{"formula": "ordered SiTe0.5Se1.5", "sg": "Cm", "xc": "r2SCAN+rVV10 and r2SCAN", "frequency of the most intense Raman mode [cm-1]": 225, "% of total integrated Raman intensity in the dominant peak": 39, "scattering efficiency per unit path length and solid angle of the strongest Raman peak [×10⁻⁹ per cm per sr]": 2500, "sum of the scattering efficiencies of all Raman lines [×10⁻⁹ per cm per sr]": 6400, "orientationally averaged clamped-ion permittivity": 5.28}
{"formula": "gallium sesquitelluride", "sg": "I4_1md", "xc": "r2SCAN+rVV10 and r2SCAN", "frequency of the most intense Raman mode [cm-1]": 132, "% of total integrated Raman intensity in the dominant peak": 73, "scattering efficiency per unit path length and solid angle of the strongest Raman peak [×10⁻⁹ per cm per sr]": 7500, "sum of the scattering efficiencies of all Raman lines [×10⁻⁹ per cm per sr]": 10000, "orientationally averaged clamped-ion permittivity": 7.23}
{"formula": "brownmillerite Sr2In2O5", "xc": "r²SCAN", "frequency of the most intense Raman mode [cm-1]": 634, "% of total integrated Raman intensity in the dominant peak": 51, "scattering efficiency per unit path length and solid angle of the strongest Raman peak [×10⁻⁹ per cm per sr]": 220, "sum of the scattering efficiencies of all Raman lines [×10⁻⁹ per cm per sr]": 440, "orientationally averaged clamped-ion permittivity": 3.86}
{"formula": "AgCd2AlTe4", "sg": "I-42m", "xc": "r2SCAN+rVV10 and r2SCAN", "frequency of the most intense Raman mode [cm-1]": 122, "% of total integrated Raman intensity in the dominant peak": 51, "scattering efficiency per unit path length and solid angle of the strongest Raman peak [×10⁻⁹ per cm per sr]": 1400, "sum of the scattering efficiencies of all Raman lines [×10⁻⁹ per cm per sr]": 2800, "orientationally averaged clamped-ion permittivity": 7.53}
{"formula": "TeSe", "sg": "P1", "xc": "r2SCAN+rVV10 and r2SCAN", "frequency of the most intense Raman mode [cm-1]": 165, "% of total integrated Raman intensity in the dominant peak": 25, "scattering efficiency per unit path length and solid angle of the strongest Raman peak [×10⁻⁹ per cm per sr]": 220000, "sum of the scattering efficiencies of all Raman lines [×10⁻⁹ per cm per sr]": 870000, "orientationally averaged clamped-ion permittivity": 18.39}
{"formula": "La2WO6 (lanthanum tungsten oxide)", "sg": "P2_12_12_1", "xc": "r²SCAN", "frequency of the most intense Raman mode [cm-1]": 806, "% of total integrated Raman intensity in the dominant peak": 20, "scattering efficiency per unit path length and solid angle of the strongest Raman peak [×10⁻⁹ per cm per sr]": 240, "sum of the scattering efficiencies of all Raman lines [×10⁻⁹ per cm per sr]": 1200, "orientationally averaged clamped-ion permittivity": 4.41}
{"formula": "ZnInAlTe2Se2", "sg": "P1", "xc": "r2SCAN+rVV10 and r2SCAN", "frequency of the most intense Raman mode [cm-1]": 120, "% of total integrated Raman intensity in the dominant peak": 53, "scattering efficiency per unit path length and solid angle of the strongest Raman peak [×10⁻⁹ per cm per sr]": 6400, "sum of the scattering efficiencies of all Raman lines [×10⁻⁹ per cm per sr]": 12000, "orientationally averaged clamped-ion permittivity": 7.31}
{"formula": "low-temperature lithium orthoarsenate", "xc": "r²SCAN", "frequency of the most intense Raman mode [cm-1]": 809, "% of total integrated Raman intensity in the dominant peak": 35, "scattering efficiency per unit path length and solid angle of the strongest Raman peak [×10⁻⁹ per cm per sr]": 72, "sum of the scattering efficiencies of all Raman lines [×10⁻⁹ per cm per sr]": 200, "orientationally averaged clamped-ion permittivity": 2.66}
{"formula": "Sc2GeO5", "sg": "C2/c", "xc": "r²SCAN", "frequency of the most intense Raman mode [cm-1]": 853, "% of total integrated Raman intensity in the dominant peak": 12, "scattering efficiency per unit path length and solid angle of the strongest Raman peak [×10⁻⁹ per cm per sr]": 61, "sum of the scattering efficiencies of all Raman lines [×10⁻⁹ per cm per sr]": 520, "orientationally averaged clamped-ion permittivity": 3.77}
{"formula": "HfP2S6", "sg": "R3", "xc": "r2SCAN+rVV10 and r2SCAN", "frequency of the most intense Raman mode [cm-1]": 397, "% of total integrated Raman intensity in the dominant peak": 26, "scattering efficiency per unit path length and solid angle of the strongest Raman peak [×10⁻⁹ per cm per sr]": 1100, "sum of the scattering efficiencies of all Raman lines [×10⁻⁹ per cm per sr]": 4500, "orientationally averaged clamped-ion permittivity": 5.85}
{"formula": "Cu2ZnSiSe2S2", "sg": "Fmm2", "xc": "r²SCAN", "frequency of the most intense Raman mode [cm-1]": 281, "% of total integrated Raman intensity in the dominant peak": 32, "scattering efficiency per unit path length and solid angle of the strongest Raman peak [×10⁻⁹ per cm per sr]": 2400, "sum of the scattering efficiencies of all Raman lines [×10⁻⁹ per cm per sr]": 7400, "orientationally averaged clamped-ion permittivity": 7.46}
{"formula": "BaSeO4", "sg": "Pnma", "xc": "r²SCAN", "frequency of the most intense Raman mode [cm-1]": 845, "% of total integrated Raman intensity in the dominant peak": 42, "scattering efficiency per unit path length and solid angle of the strongest Raman peak [×10⁻⁹ per cm per sr]": 200, "sum of the scattering efficiencies of all Raman lines [×10⁻⁹ per cm per sr]": 460, "orientationally averaged clamped-ion permittivity": 2.93}
{"formula": "LaBiO3", "sg": "R3c", "xc": "r²SCAN", "frequency of the most intense Raman mode [cm-1]": 85, "% of total integrated Raman intensity in the dominant peak": 18, "scattering efficiency per unit path length and solid angle of the strongest Raman peak [×10⁻⁹ per cm per sr]": 780, "sum of the scattering efficiencies of all Raman lines [×10⁻⁹ per cm per sr]": 4300, "orientationally averaged clamped-ion permittivity": 5.09}
{"formula": "marcasite-type ruthenium diarsenide", "sg": "Pnnm", "xc": "r²SCAN", "frequency of the most intense Raman mode [cm-1]": 150, "% of total integrated Raman intensity in the dominant peak": 35, "scattering efficiency per unit path length and solid angle of the strongest Raman peak [×10⁻⁹ per cm per sr]": 2400, "sum of the scattering efficiencies of all Raman lines [×10⁻⁹ per cm per sr]": 6900, "orientationally averaged clamped-ion permittivity": 19.77}
{"formula": "pucherite (bismuth orthovanadate)", "xc": "r²SCAN", "frequency of the most intense Raman mode [cm-1]": 887, "% of total integrated Raman intensity in the dominant peak": 27, "scattering efficiency per unit path length and solid angle of the strongest Raman peak [×10⁻⁹ per cm per sr]": 1500, "sum of the scattering efficiencies of all Raman lines [×10⁻⁹ per cm per sr]": 5700, "orientationally averaged clamped-ion permittivity": 5.64}
{"formula": "ordered MgSn0.5Si0.5N2", "sg": "I-42m", "xc": "r²SCAN", "frequency of the most intense Raman mode [cm-1]": 623, "% of total integrated Raman intensity in the dominant peak": 69, "scattering efficiency per unit path length and solid angle of the strongest Raman peak [×10⁻⁹ per cm per sr]": 640, "sum of the scattering efficiencies of all Raman lines [×10⁻⁹ per cm per sr]": 930, "orientationally averaged clamped-ion permittivity": 4.94}